First-principles data

[r2SCAN meta-GGA] hexagonal W5MoN6 (tungsten molybdenum nitride) in P-6m2, No. 187, +1.5% biaxial strain in the (0001) plane: volume = 10 Å³/atom
[DFT (PBE)] Mg2TiSiO6 in R3: computed smallest direct gap = 3.451 eV
[DFT (PBEsol)] rutile-type iridium oxide, -1% uniaxial strain along [110]: density of states within about 0.2 eV of the Fermi level = 0.468 states/eV per atom, energy relative to the unstrained cell = 1.618 meV/atom, uniaxial stress, positive in tension = -4.965 GPa
[r2SCAN+D3(BJ)] hcp ruthenium, +3.38% shear strain between [0001] and [1-100]: lowest optical phonon at the zone centre (negative if imaginary) = 197.2 cm⁻¹
[DFT (PBE)] CdInS2Cl in P2/m: computed smallest direct gap = 0.938 eV
[SevenNet-0 (machine-learned potential)] cubic potassium hexachlorotungstate(IV) in Fm-3m, No. 225: volume = 28 Å³/atom
[DFT (PBE)] orthorhombic PtAgCuAl intermetallic in Pmmm, No. 47: volume = 15 Å³/atom
[DFT (PBE)] rhombohedral ordered Sn0.5Ge0.125Si0.375 in R3m, No. 160 (remark: doubtful: it includes the strain energy of another functional's geometry): energy of formation = 0.2 eV/atom
[DFT (PBEsol)] orthorhombic ordered TlCl0.5I0.5 in Amm2, No. 38: longest distance from Cl to its first shell of neighbours = 2.920 Å
[DFT (PBEsol)] trigonal ZrSiC2 in P3m1, No. 156: volume = 13 Å³/atom
[PET-OMat-S (machine-learned potential)] tetragonal ScNbMnCo intermetallic in P4mm, No. 99: lowest optical phonon at the zone centre (negative if imaginary) = 107.4 cm⁻¹
[HSE06 hybrid DFT] HfPtSe10, sheet, on the lattice of HfZrSe10 (remark: doubtful: this k-mesh is coarse for a metal): work function = 5.1 eV
[DFT (PBE)] tetragonal Sr2CoReO6 (strontium cobalt rhenium oxide) in I4/m, No. 87 (remark: not the ground state): energy of formation = -2.1 eV/atom
[PET-OMAD-S (machine-learned potential)] CsPbSnI5 in Fmmm, +1% uniaxial strain along [010]: volume = 39 Å³/atom
[PET-OMat-S (machine-learned potential)] NbReCo2P2 in Pmn21 (remark: without LO-TO splitting): top optical phonon = 433 cm-1
[HSE06 hybrid DFT] LiFeN in P63mc, +0.75% uniaxial strain along [0001]: computed smallest direct gap = 1.515 eV
[PET-OMat-S (machine-learned potential)] diamond-cubic Ge in Fd-3m (remark: without LO-TO splitting): top optical phonon = 277 cm-1; vs experimental value: highest zone-centre phonon = 300.7 cm⁻¹ (diamond, single crystal, 298 K, Raman scattering)
[DFT (PBEsol)] monoclinic Ge2SnSiO8 in Pm, No. 6, -1% biaxial strain in the (001) plane: hole mass (harmonic mean over directions) = 1.451 m_e, energy relative to the unstrained cell = 2.269 meV/atom, mean in-plane stress, positive in tension = -3.537 GPa
[MACE-MPA-0 (machine-learned potential)] cubic AgCaLaTeO6 in F-43m, No. 216: volume = 14 Å³/atom
[GFN1-xTB (tight binding)] orthorhombic NbMo3S8 (niobium molybdenum sulfide) in Pmm2, No. 25 (remark: doubtful: it relaxed to a cell whose proportions differ from the given one's by over 8%): density of states within about 0.4 eV of the Fermi level = 0.313 states/eV per atom
[r2SCAN meta-GGA] ZrSSe, sheet (remark: doubtful): hole mass (harmonic mean over directions) = 2.937 m_e
[DFT-LDA] Nb2HfMoS4Se4, 2D sheet: electron affinity = 5.9 eV
[r2SCAN meta-GGA] orthorhombic Ge2N2O in Cmc21, No. 36 (remark: doubtful: it includes the strain energy of another functional's geometry): energy of formation = -0.6 eV/atom
[r2SCAN meta-GGA] monoclinic Cu2CrNiO4 (copper chromium nickel oxide) in P2/c, No. 13: largest spin moment on one atom = 2.800 μB